Cs$_{2}$RbKCd$_{4}$P$_{4}$ in C2/m / AM05 (remark: doubtful: it includes the strain energy of another functional's geometry) / mixing enthalpy with respect to P-3m1 CsKCd$_{2}$P$_{2}$ and P-3m1 CsRbCd$_{2}$P$_{2}$: 1.862 meV atom⁻¹